compound & method & remark & computed forbidden gap width of the dielectric [eV] \\
\hline
amorphous Hf0.8Mg0.2O1.8 on monolayer MoS2 & dielectric-dependent PBE0 & a learned potential made the glass; this method failed its lab check & 6.188 \\
amorphous Ta$_2$O$_5$ in contact with 4H-SiC & dielectric-dependent PBE0 & a learned potential made the glass & 5.679 \\
amorphous Sc$_2$O$_3$ in contact with Ga$_2$AsP & dielectric-dependent PBE0 & a learned potential made the glass; this method failed its lab check & 5.777 \\
amorphous Sc$_{0.9}$B$_{0.1}$O$_{1.5}$ in contact with GaN & dielectric-dependent PBE0 & a learned potential made the glass & 6.050 \\
amorphous Al2O3 on monolayer WSe2 & dielectric-dependent PBE0 & a learned potential made the glass; this method failed its lab check & 7.250 \\
amorphous HfO2 on Ga2AsSb & dielectric-dependent PBE0 & a learned potential made the glass; this method failed its lab check & 6.232 \\
amorphous Ta$_{0.7}$La$_{0.3}$O$_{1.6}$N$_{0.4}$ in contact with 4H-SiC & dielectric-dependent PBE0 & a learned potential made the glass & 4.250 \\
amorphous B$_{0.8}$Zn$_{0.2}$O$_{1.4}$ in contact with GaN & dielectric-dependent PBE0 & a learned potential made the glass & 8.454 \\
amorphous Ho0.7Ta0.3O1.8 on GaN & dielectric-dependent PBE0 & a learned potential made the glass; 4f levels left out & 6.047 \\
amorphous Hf$_{0.7}$Ga$_{0.3}$O$_{1.85}$ in contact with InGaP$_2$ & dielectric-dependent PBE0 & a learned potential made the glass; this method failed its lab check & 5.968 \\
amorphous Ba0.7Ti0.3O1.3 on 4H-SiC & dielectric-dependent PBE0 & a learned potential made the glass & 5.177 \\
amorphous P$_{0.9}$Y$_{0.1}$O$_{2.4}$ in contact with GaN & dielectric-dependent PBE0 & a learned potential made the glass & 9.040 \\
amorphous Ga0.6Ti0.4O1.7 on GaN & dielectric-dependent PBE0 & a learned potential made the glass & 5.565 \\
amorphous Ca$_{0.6}$Ta$_{0.4}$O$_{1.6}$ in contact with GaN & dielectric-dependent PBE0 & a learned potential made the glass & 6.439 \\
amorphous Hf0.9Si0.1O2 on InP & dielectric-dependent PBE0 & a learned potential made the glass; this method failed its lab check & 6.478 \\
amorphous Nd$_2$Zn$_2$O$_5$ in contact with Si & dielectric-dependent PBE0 & a learned potential made the glass; this method failed its lab check; 4f levels left out & 4.320 \\
amorphous MgSrO$_2$ in contact with GaN & dielectric-dependent PBE0 & a learned potential made the glass & 4.921 \\
amorphous AlTaO$_4$ in contact with InP & dielectric-dependent PBE0 & a learned potential made the glass; this method failed its lab check & 6.361 \\
amorphous Hf$_{0.7}$B$_{0.3}$O$_{1.85}$ in contact with GaP & dielectric-dependent PBE0 & a learned potential made the glass; this method failed its lab check & 6.813 \\
amorphous Hf$_{0.6}$Si$_{0.4}$O$_2$ in contact with Si & dielectric-dependent PBE0 & a learned potential made the glass; this method failed its lab check & 7.372 \\
amorphous Be$_{0.9}$Hf$_{0.1}$O$_{1.1}$ in contact with GaN & dielectric-dependent PBE0 & a learned potential made the glass & 7.663 \\
amorphous Si$_{0.8}$Ge$_{0.2}$O$_{1.71}$N$_{0.19}$ in contact with 4H-SiC & dielectric-dependent PBE0 & a learned potential made the glass & 7.502 \\
amorphous Al$_{0.9}$P$_{0.1}$O$_{1.6}$ in contact with Ge & dielectric-dependent PBE0 & a learned potential made the glass; this method failed its lab check & 7.581 \\
amorphous ZrO$_2$ in contact with monolayer WS$_2$ & dielectric-dependent PBE0 & a learned potential made the glass; this method failed its lab check & 5.448 \\